First-principles data

Formula & Space group & Theory & Remark & ΔE_mix vs. R3̄m CaHfN₂ and R3̄m CaSnN₂ [meV atom⁻¹] \\
\hline
Ca3Hf2SnN6 & C2/m & WC & doubtful: it includes the strain energy of another functional's geometry & 47.13 \\